- α-cristobalite SiO2(101) surface with 4.9 single silanol groups per nm², band of the Si-O stretch of OH bonded to Si and Zr (one mode per cell) at the reacting site after the step Zr-O-H* + HfCl4 → Zr-O-HfCl3* + HCl (earlier: ZrCl4 binds at O-H and loses Cl as HCl, then H2O replaces the grafted group's Cl with OH, releasing HCl (three times)), cell area 1.6 nm²: rev-vdW-DF2 (remark: such values missed their lab check in r2SCAN+rVV10; the product may have lower forms; less sure, as it couples to atoms that were held) harmonic wavenumber 791 cm-1
- bare Ru(0001), band of the C-O stretch of CO bonded to W (the higher in wavenumber of 2 such; one mode per cell) at the reacting site before the step W(CO)5* → W(CO)4* + CO* (earlier: W(CO)6 dissociates at its bond to CO), 1.0 nm² cell: r²SCAN+rVV10 (remark: such values missed their lab check in r2SCAN+rVV10) harmonic wavenumber 2106 cm-1
- tungstenite (S2W) in P63/mmc, No. 194, N on the S site, 2H polytype, at the measured lattice, charge -1, C3v symmetry, local vibrational mode: the 3rd highest of 3, mostly of atoms other than the defect's N, in a phonon gap: hybrid DFT (HSE06) (remark: its lab check passed, but had no case like this) harmonic wavenumber 207 cm-1
- amorphous InGaZnO4 with 6.9 OH per nm², band of the twist of CH2 bonded to C and O (3 modes per cell) at the reacting site after the step O-H* + Si(OEt)4 → O-Si(OEt)3* + EtOH, 1.2 nm² cell: rev-vdW-DF2 (remark: such values missed their lab check in r2SCAN+rVV10; one small patch, and a learned potential made the glass; the product may have lower forms) harmonic wavenumber (intensity-weighted mean) 1269 cm-1
- o-HfO2 in Pca21, No. 29, H–La defect pair (H_i–La_Hf), charge 0, C1 symmetry, local vibrational mode: the 2nd highest of 2, a bend or wag of H across its bond to O: PBEsol at r²SCAN's lattice harmonic wavenumber 927 cm-1
- zinc-blende GaAs in F-43m, Be on Ga's site next to Te on As's site, charge 0, C3v symmetry, local vibrational mode: the highest of 2, 2-fold degenerate: HSE06 at r²SCAN's lattice harmonic wavenumber (64-site cell, one k-point) 511 cm-1
- (0001) surface of β-Si3N4 bearing 6.0 NH2 and 6.0 NH per square nanometer, band of the Si-N stretch of NH2 bonded to Si (2 modes per cell) at the reacting site before the step N-H* + SiMe3Cl → N-SiMe2Cl* + CH4, cell area 1.5 nm²: DFT-PBEsol (remark: such values missed their lab check in r2SCAN+rVV10) harmonic wavenumber (intensity-weighted mean) 826 cm-1
- beta-Ga2O3 in C2/m, Ge on Ga's site next to N on O's site, charge 0, at a 4-fold site of Ga and a 4-fold site of O, Cs symmetry, local vibrational mode: the only one, mainly a stretch of Ge-N: HSE06 at r²SCAN's lattice (remark: its lab check passed, but had no case like this) harmonic wavenumber 873 cm-1